First-principles data

HISS gives interstitial W in wurtzite GaN (P63mc) (net spin 0 μB at charge +4 and 1 μB at charge +3, in a metastable form at charge +4) (remark: such values missed their lab check) a full width at half maximum of the emission band at 0 K for electron capture at charge +4 of 0.37 eV.
DD-r2SCAN predicts that a Re atom occupying a Si lattice site (Re_Si) in β-Si₃N₄ (total spin moment of 2 μB in the -5 charge state and 1 μB in the -6 charge state) (remark: an unsure charge correction; such values missed their lab check) has a full width at half maximum of the emission band at 0 K for hole capture at charge -6 of 0.50 eV.
HISS predicts that a native Ga interstitial (Gaᵢ) in β-Ga₂O₃ (C2/m) (total spin moment of 1 μB in the +2 charge state and 0 μB in the +1 charge state) (remark: one charge is never the lowest (negative U); the host also self-traps holes; such values missed their lab check) has a full width at half maximum of the emission band at 0 K for hole capture at charge +1 of 0.58 eV.
HSE06 predicts that a Ga-vacancy complex (V_Ge–Ga_Ge) in Ge (total spin moment of 1 μB in the -2 charge state and 0 μB in the -3 charge state) (remark: less sure for a partly filled level; depends on the cell's size; such values missed their lab check) has a full width at half maximum of the emission band at 0 K for electron capture at charge -2 of 0.06 eV and a full width at half maximum of the emission band at 0 K for hole capture at charge -3 of 0.05 eV.
DD-r2SCAN predicts that an Au atom occupying a Ga lattice site (Au_Ga) in InGaZnO₄ (P2/m) (cation-ordered cell, M = 0 μB at charge 0, M = 1 μB at charge -1) (remark: such values missed their lab check) has a full width at half maximum of the emission band at 0 K for hole capture at charge -1 of 0.43 eV.
DD-r2SCAN predicts that a Se atom occupying an O lattice site (Se_O) in monoclinic HfO₂ (3-fold Hf-coordinated O site, mean distance 2.08 Å, total magnetic moment 1 μB for q = +1 and 0 μB for q = 0) (remark: it has rearranged away from the named sites; one charge is never the lowest (negative U); such values missed their lab check) has a full width at half maximum of the emission band at 0 K for electron capture at charge +1 of 0.55 eV.
HISS predicts that interstitial Y in diamond cubic Si (Fd-3m) (net spin 2 μB at charge +1 and 3 μB at charge 0) (remark: the spin is unsure; such values missed their lab check) has a full width at half maximum of the emission band at 0 K for electron capture at charge +1 of 0.08 eV and a full width at half maximum of the emission band at 0 K for hole capture at charge 0 of 0.11 eV.
HSE06 predicts that the O vacancy (V_O) in m-ZrO₂ (O site, CN = 3 (Zr), d_avg = 2.09 Å, M = 1 μB (q = +1), 0 μB (q = 0), metastable at q = 0) (remark: the host also self-traps holes; such values missed their lab check) has a full width at half maximum of the emission band at 0 K for hole capture at charge 0 of 0.50 eV.